We ran GGA-PBEsol on AuAg6 intermetallic (R-3m, #166) (at 7.5 GPa) and found that its electronic density of states near the Fermi level (within about 0.2 eV) is 0.265 states/eV per atom.
We ran GGA-PBEsol on Ni4In2SnSb (nickel indium tin antimonide) (Pm, #6) and found that its formation enthalpy is -0.2 eV atom⁻¹.